Simulation summary

compound	space group	case	functional	remark	result
Ru(0001), with a quarter layer of O in hcp hollows (2×2)	-	band of the symmetric Si-C stretch of CH3 bonded to Si (one mode per cell) at the reacting site after the step SiMe3(NMe2) → SiMe3* + NMe2*, A_cell = 1.0 nm²	r2SCAN+rVV10	not checked against measurements; the product may have lower forms	infrared intensity (per cell, field normal to the surface) 0.2 km/mol
β-Si3N4	-	C_Si-Hf_Si pair, charge -3, spin 1/2, about C1 symmetry, nucleus: Si with 4 N at 1.70 to 1.74 Å, 2.6 Å from the atom with the most spin	HSE06 hybrid DFT	the isotropic part lacks core polarization	principal ²⁹Si hyperfine value (smallest in size) -88.2 MHz; principal ²⁹Si hyperfine value (middle in size) -88.8 MHz; principal ²⁹Si hyperfine value (largest in size) -100 MHz
TaLiO3	R3c	decohesion between adjacent (01-12) planes, LiNbO3 structure, interlayer spacing of 1.03 Å at the cleavage plane before separation, one face Li-terminated and the other O-terminated	r2SCAN meta-GGA	not checked against measurements; may depend on the slab's thickness	relaxed work of separation (both faces together, in the 1×1 cell) 2.27 J/m²; rigid work of separation (both faces together, unrelaxed) 3.66 J/m²; rigid work of separation per broken bond 0.80 eV
a-GaZnO (Ga:Zn = 5:1)	-	O atom (bonded to 3 Ga; 3.11 Å from the defect) at an O vacancy holding two H (charge +2; as one H on metal and a hydroxyl; the missing O was bonded to 3 Ga; nearest metals Ga at 1.8 Å, Ga at 2.0 Å, Ga at 2.2 Å, Ga at 3.1 Å and Zn at 3.6 Å)	LAK on r2SCAN geometries	such values missed their lab check; a learned potential made the glass	quadrupole coupling C_Q of ¹⁷O 3.77 MHz
the reaction RuCl2(CO)3* → RuCl(CO)3* + Cl* on Al-terminated RuAl(100) precovered with 14.9 Al per nm²	-	1.07 nm² cell	optB88-vdW//rev-vdW-DF2	the same calculation in rev-vdW-DF2 missed its lab check on clean surfaces' barriers; the layer is metastable; a lower path, on which other bonds change too, may exist	energy of the transition state relative to the gas-phase reactant -3.92 eV
bare θ-TaN(0001), ending in Ta	-	C atom (in CH2; bonded to 2 H, and to 3 Ta of the surface) of reacted SiMe3(NMe2) (split into C4H12NSi (on Ta), CH2 (on Ta) and H (on Ta)), coverage 1.12 per nm²	RPBE ΔSCF on r2SCAN+rVV10 geometries	its lab check passed, but had no case like this; the surface is metastable, as it has a lower form; other products may be lower	core-level C 1s binding energy (from the Fermi level, calibrated to one measured line) 283.36 eV
8-formula-unit SrTiO3 perovskite supercell with 1 Pb substituted for Sr	-	stress-free, space group R3, pseudocubic axes a ≤ b ≤ c	r2SCAN+rVV10	not checked against measurements	lattice constant a 3.904 Å; lattice constant b 3.904 Å; lattice constant c 3.904 Å; volume per formula unit 59.49 Å³; mean bond angle at the anions that join octahedra 172.3 degrees
monoclinic HfO2	P21/c	Y_Hf-Zr_Hf pair, charge 0, spin 1/2, about C1 symmetry, nucleus: O with 3 Hf at 2.05 to 2.17 Å, 2.62 Å from the atom with the most spin	PBEsol on HSE06 geometries	-	isotropic ¹⁷O hyperfine coupling a -9.47 MHz; axial ¹⁷O hyperfine coupling b (A∥ = a + 2b) -16.9 MHz; quadrupole coupling eQVzz/h of ¹⁷O -1.50 MHz; net spin on the atom (in its Voronoi cell) 0.109 electrons
CH3CH(CH3)NH* dissociation to CH3CH(CH3)N* and H* on NiSi(010) with mixed Ni/Si termination (indexed with b < a < c)	-	-	RPBE//rev-vdW-DF2	-	activation barrier from the adsorbed reactant 1.12 eV
SiC	P63mc	F replacing C at the Si-core Frank partial of vacancy type, 4H, 1/4[0001] Burgers vector, ⟨11-20⟩ line, (0001) fault, lowest core configuration found, one defect per 12.3 Å of dislocation line	r2SCAN meta-GGA	not checked against measurements	transition level above the bulk valence band (+1/0, at the core) 1.17 eV; transition level above the bulk valence band (+3/+1, in the bulk) 0.74 eV; transition level above the bulk valence band (+1/0, in the bulk) 2.42 eV; transition level above the bulk valence band (0/-1, in the bulk) 2.59 eV
short-circuited W(110)/Hf0.5Zr0.5O2(001)/W(110) capacitor with a polar Pca2_1 film	-	8 cation planes, ordered alloy, bcc W strained to the film, abrupt single-domain model, polarization relative to cubic fluorite, pointing from bottom to top, one extra O atom between cation planes 2 and 3 from the bottom, one per 79 Å², neutral cell	PBEsol with a finer k-mesh on r2SCAN+rVV10 geometries	not checked against measurements; the added atom left the layer that it was put in	formation energy of the added O (relative to O2 at 0 K, uncorrected) -0.95 eV
Nb2N	P-31m	vacancy-mediated In diffusion, on the Nb sublattice, in a pair with one Nb vacancy	optB86b-vdW on r2SCAN geometries	the same calculation in r2SCAN missed its lab check	activation energy of diffusion at a fixed vacancy concentration 2.91 eV
zinc-blende InP	F-43m	O_P-S_P pair, charge +1, spin 1/2, about Cs symmetry, nucleus: In with 1 O at 2.30 Å and 3 P at 2.57 to 2.59 Å, 3.74 Å from the atom with the most spin, mean of 2 alike	HSE06 hybrid DFT	this charge is never the stable one; the isotropic part lacks core polarization	isotropic ¹¹⁵In hyperfine coupling a 582 MHz; axial ¹¹⁵In hyperfine coupling b (A∥ = a + 2b) 23.5 MHz
wurtzite AlN	-	O_N-Zr_Al pair, global-minimum configuration found for each charge state	DD-r2SCAN	not checked against measurements	relaxation volume (charge -1, Fermi level at the valence band top) 13.5 Å³; relaxation volume (charge -1, Fermi level at the conduction band bottom) 6.5 Å³; slope of the formation energy with tensile biaxial strain in the (001) plane (charge -1, Fermi level at the valence band top) -381 meV/%; slope of the formation energy with tensile strain under uniaxial stress along [100] (charge -1, Fermi level at the valence band top, minimum over orientations) -140 meV/%; slope of the formation energy with tensile strain under uniaxial stress along [100] (charge -1, Fermi level at the valence band top, maximum over orientations) -133 meV/%
ligand redistribution Rh(CH3)2Cl(g) + Al(CH3)3(g) → Rh(CH3)3(g) + Al(CH3)2Cl(g)	-	-	r2SCAN-D4//ωB97X-D3(BJ)	not checked against measurements	reaction enthalpy at 298 K -95.6 kJ/mol
single Au adatom at an A step (with a square microfacet) of Ag(111)	-	-	transition-state theory on PBEsol with r2SCAN+rVV10's prefactor	the same calculation in r2SCAN+rVV10 missed its lab check on barriers; only a scale, as the barrier is under 3 kT	rate per path of hopping on the terrace (100 °C) 7.2e+10 s⁻¹; rate per path of hopping on the terrace (250 °C) 1.6e+11 s⁻¹; rate per path of hopping on the terrace (400 °C) 2.5e+11 s⁻¹